Compound; System; Functional; Remark; Result
otherwise H-passivated Si(001)-2×1 surface with rebonded SB steps; reaction SiH2I2(g) → SiH2I* + I* (dissociative adsorption) at two neighbouring rebonded atoms at a step's foot (bare Si and bare Si), A = 4.73 nm² per surface cell; rev-vdW-DF2//r2SCAN+rVV10; not checked against measurements; "E_ads of the unreacted molecule (negative = bound) -0.82 eV; E(product) − E(separated reactants) -2.86 eV"
α-cristobalite SiO2(101) surface with a single-silanol density of 4.9 nm⁻²; "reaction O-AlCl2* + H2O → O-AlCl(OH)* + HCl (co-reactant's ligand exchange; following O-H* + AlCl3 → O-AlCl2* + HCl; the grafted Al is bonded to one O and one OH of the surface), A = 1.63 nm² per surface cell"; rev-vdW-DF2//r2SCAN+rVV10; not checked against measurements; "E_ads of the unreacted molecule (negative = bound) -0.95 eV; reaction energy from separated reactants to separated products 0.20 eV; energy change from the separated reactants to the separated products, at the energetically preferred site found 0.10 eV; reaction energy excluding product desorption (separated reactants to adsorbed products) -0.28 eV; E_des (product) 0.48 eV"
clean monoclinic HfO2(-111) surface; ligand transfer O* + NbF5 → O-NbF4* + F*, which hands F to a top Hf atom (originally bonded to 6 O), surface area of 1.31 nm² per cell; r2SCAN+rVV10; not checked against measurements; "adsorption energy E_ads prior to reaction, with negative values for exothermic adsorption -3.50 eV; energy of the product relative to the separated reactants -3.46 eV; reaction energy relative to the separated reactants, at the most favorable site found -3.91 eV"
clean AlN(11-20) surface; "reaction NH3(g) → NH2* + H* (dissociative adsorption; NH2 goes to the Al atom and H to the N atom) at two bonded surface atoms (bare Al and bare N), A = 1.07 nm² per surface cell"; rev-vdW-DF2//r2SCAN+rVV10; not checked against measurements; "E_ads of the unreacted molecule (negative = bound) -1.85 eV; E(product) − E(separated reactants) -1.45 eV"
β-Si3N4(0001) with 6.0 NH2 and 6.0 NH per nm²; "etch step (*N)2(*NH)SiF + H2O(g) → (*N)2SiF(OH)···*NH2 (H2O adding across the Si-N back bond (to *NH); biaxially strained by -2%), 1.44 nm² cell"; HSE06-D3(BJ)//r2SCAN+rVV10 with a CCSD(T) cluster correction; not checked against measurements; "adsorption energy ΔE_ads of the unreacted species (more negative = more strongly bound) -0.41 eV; energy change on forming the product from the separated reactants 0.74 eV"
adsorbate-free InP(110); "etch step *In + *PH2 + HCl(g) → *In-Cl + PH3(g) (HCl turning PH2 into PH3; once the site has reacted with 2 HCl), surface area of 1.47 nm² per cell"; RPBE//r2SCAN+rVV10; "not checked against measurements; the reference surface relaxed to a lower form"; "adsorption energy E_ads prior to reaction, with negative values for exothermic adsorption -0.09 eV; reaction energy from the separated reactants to the separated products -0.18 eV; most favorable ΔE_r among the sites examined, with reactants and products both at infinite separation -0.58 eV; E(adsorbed products) − E(separated reactants) 0.24 eV"
clean Si(001)-2×1 with a single C atom at the nearest non-bonded equivalent surface site; reaction AsH3(g) → AsH2* + H* (dissociative adsorption) at the two atoms of one dimer (bare Si and bare Si), A = 2.36 nm² per surface cell; rev-vdW-DF2//r2SCAN+rVV10; not checked against measurements; "E_ads of the unreacted molecule (negative = bound) -0.83 eV; E(product) − E(separated reactants) -2.30 eV"
Ge(111):Br (1 Br per top Ge); etch step (*Ge)3GeBr + HBr(g) → (*Ge)2GeBr2 + *GeH (HBr breaking the Ge-Ge back bond), simulation cell of 1.25 nm²; RPBE//r2SCAN+rVV10; not checked against measurements; "adsorption energy ΔE_ads of the unreacted species (more negative = more strongly bound) 0.05 eV; energy change on forming the product from the separated reactants 2.90 eV"
Si0.5Ge0.5(100)-(2×1) with its dimer atoms each bearing one Cl; etch step (*Ge)(*GeCl)(*Si)SiCl + Cl2(g) → (*GeCl)(*Si)SiCl2 + *GeCl (Cl2 breaking the Si-Ge back bond), surface area of 1.22 nm² per cell; r2SCAN+rVV10; "not checked against measurements; one random arrangement of the alloy"; "adsorption energy E_ads prior to reaction, with negative values for exothermic adsorption -0.21 eV; energy of the product relative to the separated reactants -1.56 eV"
amorphous AlF3; ligand transfer F* + AlCl(CH3)2 → CH3* + AlFCl(CH3), which hands CH3 to a top Al atom (originally bonded to 5 F), 1.39 nm² cell; ωB97M-V//r2SCAN+rVV10; "not checked against measurements; one site of one small amorphous model"; "adsorption energy E_ads prior to reaction, with negative values for exothermic adsorption -2.07 eV; reaction energy from the separated reactants to the separated products -0.10 eV; E(adsorbed products) − E(separated reactants) -1.85 eV; reaction energy of the product desorption step 1.75 eV"
clean GaN(10-10) surface; "reaction SiH4(g) → SiH3* + H* (dissociative adsorption; SiH3 goes to the N atom and H to the Ga atom) at two bonded surface atoms (bare Ga and bare N), A = 1.32 nm² per surface cell"; RPBE//r2SCAN+rVV10; not checked against measurements; "E_ads of the unreacted molecule (negative = bound) 0.05 eV; E(product) − E(separated reactants) -1.61 eV"
bare rutile TiO2(110); etch step SOCl2(g) → Cl (on 1 Ti) + SOCl (on 1 O and 1 Ti) (SOCl2 breaking its S-Cl bond), 1.15 nm² cell; r2SCAN+rVV10; "not checked against measurements; sensitive to the slab's thickness"; "adsorption energy E_ads prior to reaction, with negative values for exothermic adsorption -1.04 eV; energy of the product relative to the separated reactants -2.12 eV"
hydroxylated α-Al2O3(0001), with 15.3 bridging OH per nm²; reaction O-H* + Hf(NEt2)4 → O-Hf(NEt2)3* + HNEt2 (first ligand exchange), 1.37 nm² cell; rev-vdW-DF2//r2SCAN+rVV10; not checked against measurements; "E_ads of the unreacted molecule (negative = bound) -1.01 eV; energy change from the separated reactants to the separated products, at the energetically preferred site found -1.70 eV; reaction energy excluding product desorption (separated reactants to adsorbed products) -0.29 eV"
β-ZrF4 (100) surface; ligand transfer F* + AlCl3 → Cl* + AlFCl2, which hands Cl to a top Zr atom (originally bonded to 6 F), surface area of 1.54 nm² per cell; r2SCAN+rVV10; not checked against measurements; "adsorption energy E_ads prior to reaction, with negative values for exothermic adsorption -1.83 eV; reaction energy from the separated reactants to the separated products 0.02 eV; E(adsorbed products) − E(separated reactants) -1.93 eV; reaction energy of the product desorption step 1.95 eV"
hydroxylated monoclinic ZrO2(-111) with 4.5×10¹⁴ cm⁻² bridging OH groups; "reaction O-Zr(C5H5)(NMe2)2* + H2O → O-Zr(C5H5)(NMe2)(OH)* + HNMe2 (co-reactant's ligand exchange; following O-H* + ZrCp(NMe2)3 → O-Zr(C5H5)(NMe2)2* + HNMe2; the grafted Zr is bonded to two O of the surface), A = 1.33 nm² per surface cell"; HSE06-D3(BJ)//r2SCAN+rVV10; not checked against measurements; "E_ads of the unreacted molecule (negative = bound) -1.15 eV; reaction energy from separated reactants to separated products -1.01 eV; reaction energy excluding product desorption (separated reactants to adsorbed products) -0.15 eV"